- gaseous Sn(OtBu), name: (tert-butoxo)tin: PBE0-D3(BJ)//ωB97X-D3(BJ) (remark: not checked against measurements) VIE 6.48 eV, IE_ad 6.25 eV, electron affinity (vertical) 0.81 eV, EA_ad 0.97 eV, first VDE of the corresponding monoanion 1.04 eV
- Si_In + H near the interface of amorphous HfO₂ on amorphous In₃GaZn₂O₈, z = 3.3 Å into amorphous In₃GaZn₂O₈, with z = 0 at interface 1: HSE06 hybrid DFT (remark: one site in one model; not checked against measurements) E_bind of H (isolated-atom reference, positive = stable against loss of the atom), EF at the amorphous In₃GaZn₂O₈ VBM 5.03 eV, hydrogen binding energy (positive when bound, relative to the free atom) for a midgap Fermi level in amorphous In₃GaZn₂O₈ 3.90 eV, energy required to remove the H atom to a free atom, with the Fermi level at the CBM of amorphous In₃GaZn₂O₈ 2.77 eV
- diamond (C), Co_C defect: r2SCAN meta-GGA number of unpaired electrons per defect of charge +1 0.0, number of unpaired electrons per defect of charge 0 1, number of unpaired electrons per defect of charge -2 3, on-site magnetic moment of Co in the 0 charge state, integrated over the PAW sphere 0.55 Bohr magnetons, on-site magnetic moment of Co in the -2 charge state, integrated over the PAW sphere 1.79 Bohr magnetons
- SiO₂/Si(001) under 1.5% biaxial compressive strain, Si atom (bonded to 1 H at 1.70 Å and 4 Si at 2.32 to 2.46 Å; bonded to the added H; 7.9 Å into the Si from the interface) at interstitial H (charge -1; 9.0 Å into the Si from the interface) in a stack: r2SCAN ΔSCF on HSE06 geometries (remark: atoms' shifts narrowly missed their lab check; one small model of the interface; the frozen core made Si's shifts 12% too large in test molecules) change in the same atom's Si 2p binding energy on introducing the defect -0.43 eV
- clean (110) facet of Mo, reaction Hf(NMe2)4 → C8H23HfN4* + H* (by C-H scission; Hf(NMe2)4 = tetrakis(dimethylamido)hafnium) at a full inhibitor layer of ethanol (bound by EtOH → C2H5O* + ½ H2; 5.9 per nm²), in-plane cell area 1.54 nm²: optB88-vdW//r2SCAN+rVV10 (remark: not checked against measurements) energy of the adsorbed products relative to the separated reactants 0.24 eV
- the gas-phase dissociation Hf(NMe2)(OH)3 → Hf(NMe2)(OH)2 + OH: r2SCAN-D4//ωB97X-D3(BJ) (remark: not checked against measurements) bond dissociation energy at 0 K 5.46 eV
- gaseous In(NCO)2, name: bis(isocyanato)indium: r2SCAN-D4//ωB97X-D3(BJ) (remark: not checked against measurements) VIE 8.92 eV, IE_ad 8.23 eV, electron affinity (vertical) 2.76 eV, EA_ad 3.39 eV, first VDE of the corresponding monoanion 3.79 eV
- Y/F co-substituted polar orthorhombic ZrO₂, Y at 12.5% of the cation sublattice and F at 6.25% of the anion sublattice, fully relaxed Zr₂₈Y₄O₆₀F₄ supercell, one special quasi-random structure: DFT (PBEsol) (remark: not checked against measurements) a 5.282 Å, unit-cell parameter b 5.090 Å, lattice parameter c 5.125 Å
- amorphous InGaZnO4 with 6.9 OH per nm², reaction O-GaCl2* + H2O → O-GaCl(OH)* + HCl (co-reactant's ligand exchange; following O-H* + GaCl3 → O-GaCl2* + HCl; the grafted Ga is bonded to one O and one OH of the surface), 1.16 nm² cell: r2SCAN+rVV10 (remark: not checked against measurements; one patch of a glass that a learned potential made) reactant Ead (negative for exothermic adsorption) -0.99 eV, reaction energy from separated reactants to separated products 0.74 eV, reaction energy at the best site found, after byproduct desorption and relative to the separated reactants 0.49 eV, reaction energy from isolated reactants to adsorbed products (before desorption) 0.20 eV, energy required to desorb the gaseous product 0.54 eV
- gas-phase dissociative electron attachment e⁻ + TiF4(py) → TiF3(py)⁻ + F, py: pyridine: r2SCAN-D4//ωB97X-D3(BJ) (remark: not checked against measurements; a ground state's spin is unsure) thermodynamic threshold energy at 0 K 4.62 eV
- Al₂La intermetallic (#227), Nᵢ defect: r2SCAN meta-GGA ΔV_rel, 192-site supercell 11.2 Å^3, minimum interatomic distance between the defect atom and Al 1.86 Å, Bader charge of the N defect atom -2.19 e
- amorphous In-Ga-Zn oxide (In:Ga:Zn = 2:2:1), Ga atom (bonded to 4 O at 1.86 to 1.92 Å), defect-free, quenched sample 1: HSE06 on r2SCAN geometries (remark: such values missed their lab check; a learned potential made the glass; the sign means little, as η is near 1) ⁷¹Ga NMR quadrupolar coupling parameter C_Q -14.7 MHz
- reaction Ta(HN(CH3)2)(N(CH3)2)N* → Ta(N(CH3)2)N* + HN(CH3)2* on N-terminated ε-TaN(10-11): RPBE//rev-vdW-DF2 activation energy from the adsorbed reactant 0.77 eV
- gas-phase abstraction from PtCl₂(CO)₂ by atomic hydrogen to form PtCl(CO)₂ and HCl: ωB97X-D3(BJ) Hirshfeld partial charge on the Pt atom of the first product 0.23 e, new H–Cl bond length in the second product 1.28 Å, Mayer bond index for the H-Cl bond formed in the second product 0.99
- adsorbate-free α-quartz SiO₂(0001) slab capped by siloxane linkages, reaction BCl3 → BCl2* + Cl* (dissociative adsorption), A_cell = 1.44 nm²: r2SCAN+rVV10 (remark: may be largely strain; charges from the smooth valence density) total Bader charge of the atoms that came from the gas (with the products adsorbed) 0.07 e
- gas-phase reaction Mo(CO)5 + Si(NH2)4 → MoH(NHSi(NH2)3)(CO)5, second reactant: a molecular model of an amino group; surface modeled: silicon nitride: PW6B95-D3(BJ)//ωB97X-D3(BJ) (remark: not checked against measurements; the pair has a much lower bound form, so the molecule may stay on the site instead; the product's new H bridges the metal and a ligand's carbon) 298 K reaction enthalpy 69.1 kJ/mol
- clean (0001) facet of Ru, reaction Si(OH)(OtBu)3 → C12H27O4Si* + H* (by O-H scission; Si(OH)(OtBu)3 = tris(tert-butoxy)(hydroxy)silane), in-plane cell area 1.01 nm²: r2SCAN+rVV10 (remark: this method missed its lab check on barriers; crowded by its periodic images) Ea from the adsorbed state 0.45 eV, transition-state level, with the zero of energy at the separated reactants -1.32 eV
- solid Ir(C7H5O2)(CO)2 (C7H5O2 has SMILES O=c1cccccc1[O-]), molecular crystal, P21/c symmetry, primitive-cell Z = 4, hypothetical structure with the Rh analogue as template: rev-vdW-DF2 volumetric mass density 2.890 g/cc, unit cell dimension along the unique axis 21.727 Å
- a single Mo adatom on V(110): RPBE (remark: the same calculation in r2SCAN+rVV10 missed its lab check on metal adatoms; the slab's magnetism may be an artefact) adsorption energy referenced to the isolated gas-phase atom (negative if bound) -4.674 eV
- the aqueous cleavage of the Si-O bond of SiF3-OSi(OSiH3)3 (a cluster model of SiO2) by F⁻, 3 further explicit waters, etchant at 1 mol/L, associative path: ωB97M-V/SMD//B3LYP-D4 (remark: this method missed its lab check) electronic part (gas phase) of the Gibbs activation barrier at 25 °C 97.3 kJ/mol, solvation contribution to the Gibbs free energy of activation (implicit solvent, 25 °C) -49.5 kJ/mol, zero-point energy contribution to the Gibbs free energy of activation at 25 °C -10.2 kJ/mol, thermal correction to ΔH‡ at 25 °C (ZPE not included) -4.3 kJ/mol, entropic barrier −TΔS‡ at 25 °C 6.7 kJ/mol
- CCCHCHCHCHCHO* + O* -> CCCHCHCHCHCO* + OH* on Cu (111): RPBE//rev-vdW-DF2 ETS − EIS, with the reactants adsorbed separately as the initial state 1.23 eV
- zinc-blende GeSi (F-43m), interstitial Al, with the pure elements as reservoirs: HSE06 hybrid DFT (remark: a lower state may be missing; not checked against measurements) ΔHf (EF = E_VBM + Eg/2) 2.99 eV, defect charge state q (EF at midgap) 1 e, ΔEf(q = +1) with the Fermi energy at the VBM 2.44 eV
- monoclinic (P21/c) ZrO2 with Ga on 3.12% of the cation sites and F on 1.56% of the anion sites, stress-free, one quasi-random Zr31GaO63F cell: HSE06 on r2SCAN+rVV10 geometries (remark: not checked against measurements) computed band gap Eg (counting any defect levels) 5.19 eV
- gas-phase reaction PtF5 → PtF4 + F: PBE0-D3(BJ) (remark: not checked against measurements; spin-orbit coupling is treated only roughly) bond-breaking enthalpy at 298 K 127.0 kJ/mol, ΔS(298 K, 1 bar) for the reaction 130 J/(mol K)